{"compound": "(100) Zn2IrMg surface", "space_group": "I-4m2", "system": "slab thickness = 3.8 Å", "method": "r²SCAN", "remark": "doubtful", "average DOS within approximately ±0.2 eV of the Fermi level [states/eV per atom]": 0.414}
{"compound": "Mg4PdZn2", "space_group": "R-3m", "system": "Pb substituting for Mg (7-fold site), 1 in 16", "method": "HSE06", "average DOS within approximately ±0.4 eV of the Fermi level [states/eV per atom]": 0.290}